According to DFT-r2SCAN, Ba3Ca (Immm) has a calculated bandgap energy of 0.00 eV.
At the DFT-r2SCAN level, CuVO3 (Cm) shows a bulk elastic modulus of 19 GPa.
According to DFT-r2SCAN, EuIr2P2 (P3221) has a mean Bader basin volume V_Bader of Eu of 18.8 Å^3, a mean Bader basin volume V_Bader of Ir of 20.5 Å^3 and a mean Bader basin volume V_Bader of P of 15.7 Å^3.
At the DFT-HSE06 level, IrKO6Sr3 (R-3c, no. 167) shows a calculated lowest direct bandgap of 1.31 eV.